{"formula": "underdense amorphous InGaZnO4 of density 4.75 g/cm³", "case": "O atom (bonded to 1 In and 2 Ga; 3.51 Å from the defect) at interstitial H (charge +1; as a hydroxyl; nearest metals Ga at 2.4 Å, Zn at 2.6 Å, Ga at 3.2 Å, In at 3.2 Å and Ga at 3.4 Å)", "xc": "HSE06 on r²SCAN geometries", "remark": "such values missed their lab check; a learned potential made the glass; includes a lasting rearrangement of the glass", "quadrupole coupling C_Q of ¹⁷O [MHz]": 5.11}
{"formula": "amorphous 2:2:1 indium-gallium-zinc oxide", "case": "O atom (bonded to 3 In; to 4 In without the defect; 3.34 Å from the defect) at interstitial H (charge -1; as a hydroxyl; nearest metals In at 2.5 Å, In at 2.7 Å, Ga at 2.8 Å, In at 2.8 Å and In at 2.9 Å)", "xc": "HSE06 on r²SCAN geometries", "remark": "such values missed their lab check; a learned potential made the glass; metals trap two of the electrons, and in HSE06 such forms are almost never as stable as charge +1", "quadrupole coupling C_Q of ¹⁷O [MHz]": 5.37}
{"formula": "amorphous Ga2O3 (a-Ga2O3)", "case": "O atom (bonded to 3 Ga; 3.90 Å from the defect) at an O vacancy (charge +2; the missing O was bonded to 3 Ga; nearest metals Ga at 2.3 Å, Ga at 2.4 Å, Ga at 2.7 Å, Ga at 3.0 Å and Ga at 3.3 Å)", "xc": "HSE06 on r²SCAN geometries", "remark": "such values missed their lab check; a learned potential made the glass", "quadrupole coupling C_Q of ¹⁷O [MHz]": -5.90}
{"formula": "In-Ga-O in the amorphous phase (In:Ga at. ratio 1:1)", "case": "O atom (bonded to 1 In and 2 Ga; 3.25 Å from the defect) at an O vacancy (charge 0; the missing O was bonded to 3 In; nearest metals In at 1.8 Å, In at 2.0 Å, In at 2.0 Å, Ga at 3.2 Å and In at 3.6 Å)", "xc": "HSE06 on r²SCAN geometries", "remark": "such values missed their lab check; a learned potential made the glass", "quadrupole coupling C_Q of ¹⁷O [MHz]": 6.88}
{"formula": "amorphous In-Ga oxide (In:Ga = 3:1)", "case": "O atom (bonded to 3 In and 1 Ga; 2.98 Å from the defect) at an O vacancy (charge +2; the missing O was bonded to 1 In and 2 Ga; nearest metals Ga at 2.0 Å, Ga at 2.1 Å, In at 2.2 Å, Ga at 3.2 Å and In at 3.2 Å)", "xc": "HSE06 on r²SCAN geometries", "remark": "such values missed their lab check; a learned potential made the glass", "quadrupole coupling C_Q of ¹⁷O [MHz]": 2.69}
{"formula": "amorphous 2:1:1 indium-gallium-zinc oxide", "case": "O atom (bonded to 2 In and 2 Zn; 3.89 Å from the defect) at interstitial H (charge +1; as a hydroxyl; nearest metals Zn at 2.5 Å, Ga at 2.5 Å, In at 2.6 Å, Ga at 2.7 Å and In at 2.8 Å)", "xc": "LAK on r²SCAN geometries", "remark": "such values missed their lab check; a learned potential made the glass", "quadrupole coupling C_Q of ¹⁷O [MHz]": 2.02}
{"formula": "amorphous In-Ga-Zn oxide (In:Ga:Zn = 3:1:1)", "case": "O atom (bonded to 2 In and 1 Ga at 1.83 to 2.18 Å), defect-free, quenched sample 2", "xc": "r²SCAN with semicore states", "remark": "such values missed their lab check; a learned potential made the glass", "quadrupole coupling C_Q of ¹⁷O [MHz]": 3.76}
{"formula": "amorphous Ga-Zn oxide (Ga:Zn = 1:5)", "case": "O atom (bonded to 4 Zn; 3.01 Å from the defect) at an O vacancy (charge 0; the missing O was bonded to 4 Zn; nearest metals Zn at 1.5 Å, Zn at 1.7 Å, Zn at 2.0 Å, Zn at 2.1 Å and Zn at 2.8 Å)", "xc": "LAK on r²SCAN geometries", "remark": "such values missed their lab check; a learned potential made the glass", "quadrupole coupling C_Q of ¹⁷O [MHz]": 2.13}
{"formula": "amorphous 10:1:1 indium-gallium-zinc oxide", "case": "O atom (bonded to 3 In at 2.10 to 2.12 Å), pristine, quenched model 4", "xc": "HSE06 on r²SCAN geometries", "remark": "such values missed their lab check; a learned potential made the glass", "quadrupole coupling C_Q of ¹⁷O [MHz]": 5.18}
{"formula": "In-Zn-O in the amorphous phase (In:Zn at. ratio 1:1)", "case": "O atom (bonded to 1 In and 3 Zn at 1.96 to 2.17 Å), pristine, quenched model 2", "xc": "r²SCAN with semicore states", "remark": "such values missed their lab check; a learned potential made the glass; the sign means little, as η is near 1", "quadrupole coupling C_Q of ¹⁷O [MHz]": 2.14}
{"formula": "amorphous 4:2:3 indium-gallium-zinc oxide", "case": "O atom (bonded to 2 Ga and 1 Zn at 1.88 to 2.06 Å), pristine, quenched model 6", "xc": "HSE06 on r²SCAN geometries", "remark": "such values missed their lab check; a learned potential made the glass", "quadrupole coupling C_Q of ¹⁷O [MHz]": 3.47}
{"formula": "amorphous In-Ga-Zn oxide (In:Ga:Zn = 3:1:2)", "case": "O atom (bonded to 3 In and 1 Zn at 1.93 to 2.25 Å), defect-free, quenched sample 3", "xc": "HSE06 on r²SCAN geometries", "remark": "such values missed their lab check; a learned potential made the glass", "quadrupole coupling C_Q of ¹⁷O [MHz]": 3.05}
{"formula": "amorphous In-Ga-Zn oxide (In:Ga:Zn = 2:1:3)", "case": "O atom (bonded to 2 In and 2 Zn; 3.70 Å from the defect) at interstitial H (charge +1; as a hydroxyl; nearest metals Zn at 2.3 Å, Zn at 2.3 Å, Zn at 2.7 Å, Zn at 2.7 Å and Ga at 2.8 Å)", "xc": "r2SCAN", "remark": "such values missed their lab check; a learned potential made the glass", "quadrupole coupling C_Q of ¹⁷O [MHz]": 1.84, "field-gradient asymmetry η": 0.63}